Relaxed structures from a DFT study of SiMe3Cl adsorbed on fluorinated MgO(111), with 13.1 bridging F per nm²

They can include metastable forms and reference structures, such as a clean host or a free molecule. Learned potentials proposed many of the starting structures, and made any amorphous part.

A slab (C3ClF24H9Mg36O24Si), relaxed in r2SCAN+rVV10 with the first 24 atoms held:
98
Lattice="10.2758 0 0 -5.1379 8.8991 0 0 0 28" pbc="T T F"
F 3.424 0.003 5
F 8.561 0.003 5
F 0.855 1.486 5
F 5.992 1.486 5
F -1.715 2.969 5
F 3.424 2.969 5
F 0.855 4.452 5
F 5.992 4.452 5
F -1.714 5.936 5
F 3.424 5.936 5
F -4.283 7.419 5
F 0.855 7.419 5
Mg -0.002 0.003 5.961
Mg 5.136 0.003 5.961
Mg 2.567 1.486 5.961
Mg 7.705 1.486 5.961
Mg -0.002 2.969 5.961
Mg 5.136 2.969 5.961
Mg -2.571 4.452 5.961
Mg 2.567 4.452 5.961
Mg -0.002 5.936 5.961
Mg 5.136 5.936 5.961
Mg -2.571 7.419 5.961
Mg 2.567 7.419 5.961
O 1.711 0.003 7.177
O 6.849 0.003 7.177
O -0.858 1.486 7.177
O 4.279 1.486 7.176
O 1.711 2.969 7.177
O 6.848 2.97 7.176
O -0.858 4.452 7.176
O 4.28 4.452 7.177
O -3.427 5.936 7.176
O 1.711 5.936 7.177
O -0.858 7.419 7.177
O 4.28 7.419 7.177
Mg 3.423 0.003 8.387
Mg 8.562 0.002 8.389
Mg 0.855 1.486 8.388
Mg 5.992 1.486 8.386
Mg -1.714 2.97 8.387
Mg 3.422 2.97 8.387
Mg 0.855 4.453 8.39
Mg 5.992 4.454 8.387
Mg -1.715 5.935 8.387
Mg 3.423 5.936 8.392
Mg 0.855 7.418 8.389
Mg 5.991 7.418 8.39
O -0.002 0.003 9.6
O 5.135 0.004 9.597
O 2.567 1.486 9.599
O 7.704 1.487 9.597
O -0.002 2.969 9.6
O 5.136 2.968 9.599
O -2.571 4.453 9.599
O 2.566 4.451 9.6
O -0.002 5.935 9.6
O 5.138 5.935 9.6
O -2.571 7.419 9.599
O 2.567 7.419 9.602
Mg 1.709 0.003 10.815
Mg 6.849 0.001 10.81
Mg -0.856 1.488 10.811
Mg 4.279 1.486 10.809
Mg 1.712 2.97 10.817
Mg 6.849 2.97 10.809
Mg 4.281 4.45 10.815
Mg -0.858 4.454 10.816
Mg 1.71 5.937 10.828
Mg 6.847 5.935 10.817
Mg -0.862 7.418 10.81
Mg 4.278 7.419 10.828
F 3.424 0.004 11.775
F 8.559 0.015 11.771
F 0.855 1.487 11.777
F 5.993 1.485 11.778
F 3.426 2.965 11.777
F 8.559 2.969 11.775
F 0.852 4.45 11.778
F 5.995 4.448 11.777
F -1.716 5.936 11.777
F 3.429 5.926 11.768
F -4.28 7.42 11.778
F 0.845 7.426 11.77
H 5.054 0.022 13.832
H 7.72 1.554 13.845
Cl 2.688 7.194 14.683
C 7.762 1.466 14.931
C -0.037 8.824 14.916
H 8.813 1.442 15.226
H -0.537 7.894 15.192
H 4.54 0.756 15.351
H 7.31 2.366 15.357
Si 1.724 8.848 15.511
C 1.819 8.662 17.359
H 1.329 7.745 17.688
H 2.856 8.631 17.698
H 6.466 0.605 17.853

A slab (C3ClF24H9Mg36O24Si), relaxed in r2SCAN+rVV10 with the first 24 atoms held:
98
Lattice="10.2758 0 0 -5.1379 8.8991 0 0 0 28" pbc="T T F"
F 3.424 0.003 5
F 8.561 0.003 5
F 0.855 1.486 5
F 5.992 1.486 5
F -1.715 2.969 5
F 3.424 2.969 5
F 0.855 4.452 5
F 5.992 4.452 5
F -1.714 5.936 5
F 3.424 5.936 5
F -4.283 7.419 5
F 0.855 7.419 5
Mg -0.002 0.003 5.961
Mg 5.136 0.003 5.961
Mg 2.567 1.486 5.961
Mg 7.705 1.486 5.961
Mg -0.002 2.969 5.961
Mg 5.136 2.969 5.961
Mg -2.571 4.452 5.961
Mg 2.567 4.452 5.961
Mg -0.002 5.936 5.961
Mg 5.136 5.936 5.961
Mg -2.571 7.419 5.961
Mg 2.567 7.419 5.961
O 1.711 0.003 7.177
O 6.849 0.003 7.177
O -0.858 1.486 7.177
O 4.28 1.486 7.177
O 1.711 2.969 7.176
O 6.849 2.969 7.176
O -0.858 4.452 7.176
O 4.28 4.453 7.176
O -3.427 5.936 7.177
O 1.711 5.936 7.176
O -0.858 7.419 7.176
O 4.28 7.419 7.177
Mg 3.423 0.003 8.388
Mg 8.562 0.003 8.391
Mg 0.854 1.485 8.388
Mg 5.993 1.486 8.387
Mg -1.714 2.969 8.388
Mg 3.424 2.97 8.386
Mg 0.854 4.454 8.385
Mg 5.992 4.453 8.388
Mg -1.715 5.936 8.387
Mg 3.424 5.937 8.388
Mg -4.284 7.419 8.391
Mg 0.855 7.419 8.388
O -0.001 0.005 9.603
O 5.136 0.003 9.599
O 2.568 1.486 9.599
O 7.704 1.488 9.6
O -0.002 2.97 9.599
O 5.136 2.97 9.599
O -2.57 4.452 9.599
O 2.567 4.453 9.598
O -0.001 5.936 9.599
O 5.136 5.935 9.599
O -2.569 7.419 9.599
O 2.566 7.418 9.599
Mg 1.709 0.002 10.821
Mg 6.846 0.003 10.815
Mg -0.858 1.484 10.822
Mg 4.28 1.487 10.811
Mg 1.713 2.973 10.802
Mg 6.85 2.968 10.815
Mg -0.858 4.454 10.811
Mg 4.281 4.454 10.813
Mg -3.426 5.934 10.815
Mg 1.711 5.938 10.813
Mg -0.859 7.419 10.815
Mg 4.28 7.419 10.824
F 3.425 0.006 11.777
F 8.553 0.003 11.768
F 0.862 1.499 11.776
F 5.989 1.488 11.776
F -1.712 2.972 11.777
F 3.422 2.97 11.774
F 5.993 4.45 11.776
F 0.856 4.452 11.774
F -1.712 5.934 11.776
F 3.422 5.933 11.777
F -4.279 7.412 11.768
F 0.852 7.418 11.776
H 2.703 1.607 13.864
H 0.032 3.159 13.861
Cl 5.057 8.806 14.704
C -0.009 3.077 14.947
C 2.649 1.526 14.95
H 3.146 0.599 15.244
H -1.06 3.057 15.243
H 3.209 2.362 15.377
H 0.447 3.977 15.368
Si 0.885 1.558 15.534
C 0.781 1.381 17.383
H 1.268 0.464 17.718
H -0.257 1.355 17.718
H 1.273 2.224 17.874

A slab (C3ClF24H9Mg36O24Si), relaxed in r2SCAN+rVV10 with the first 24 atoms held:
98
Lattice="10.2758 0 0 -5.1379 8.8991 0 0 0 28" pbc="T T F"
F 3.424 0.003 5
F 8.561 0.003 5
F 0.855 1.486 5
F 5.992 1.486 5
F -1.715 2.969 5
F 3.424 2.969 5
F 0.855 4.452 5
F 5.992 4.452 5
F -1.714 5.936 5
F 3.424 5.936 5
F -4.283 7.419 5
F 0.855 7.419 5
Mg -0.002 0.003 5.961
Mg 5.136 0.003 5.961
Mg 2.567 1.486 5.961
Mg 7.705 1.486 5.961
Mg -0.002 2.969 5.961
Mg 5.136 2.969 5.961
Mg -2.571 4.452 5.961
Mg 2.567 4.452 5.961
Mg -0.002 5.936 5.961
Mg 5.136 5.936 5.961
Mg -2.571 7.419 5.961
Mg 2.567 7.419 5.961
O 1.711 0.003 7.177
O 6.848 0.003 7.177
O -0.858 1.486 7.177
O 4.28 1.486 7.178
O 1.71 2.969 7.177
O 6.848 2.969 7.177
O -0.858 4.453 7.177
O 4.28 4.452 7.177
O -3.427 5.936 7.177
O 1.711 5.935 7.177
O -0.858 7.419 7.178
O 4.28 7.419 7.176
Mg 3.424 0.001 8.393
Mg 8.562 0.003 8.386
Mg 0.855 1.486 8.388
Mg 5.991 1.486 8.388
Mg -1.715 2.97 8.388
Mg 3.423 2.968 8.388
Mg 0.854 4.452 8.388
Mg 5.993 4.452 8.388
Mg -1.714 5.937 8.393
Mg 3.424 5.935 8.386
Mg -4.282 7.419 8.389
Mg 0.852 7.419 8.389
O 5.137 0.002 9.603
O 10.273 0.003 9.6
O 2.566 1.488 9.599
O 7.705 1.486 9.599
O -0.002 2.97 9.601
O 5.136 2.969 9.601
O 2.567 4.452 9.599
O 7.704 4.45 9.599
O -0.001 5.936 9.603
O 5.135 5.935 9.6
O -2.572 7.419 9.603
O 2.569 7.419 9.596
Mg 1.709 0.003 10.817
Mg 6.849 0.004 10.805
Mg -0.858 1.486 10.814
Mg 4.28 1.487 10.818
Mg 1.711 2.968 10.816
Mg 6.849 2.97 10.816
Mg -0.858 4.451 10.818
Mg 4.279 4.452 10.814
Mg 1.711 5.934 10.805
Mg 6.847 5.935 10.817
Mg -0.857 7.419 10.84
Mg 4.279 7.419 10.811
F 3.417 0.013 11.77
F 8.559 0.001 11.776
F 0.851 1.487 11.777
F 5.996 1.484 11.777
F 3.423 2.973 11.778
F 8.561 2.966 11.778
F 0.858 4.454 11.777
F 5.989 4.451 11.777
F -1.721 5.926 11.77
F 3.421 5.937 11.777
F 0.874 7.419 11.776
F 5.987 7.419 11.777
H 7.118 0.054 13.939
H 1.977 5.883 13.947
Cl -0.96 7.421 14.645
C 6.942 0.06 15.015
C 1.802 5.883 15.024
H 6.371 0.958 15.258
H 1.231 4.987 15.272
H 7.915 0.132 15.509
H 2.776 5.813 15.517
Si 0.913 7.423 15.56
C 0.614 7.429 17.396
H 0.05 6.547 17.705
H 0.05 8.313 17.7
H 1.563 7.431 17.938
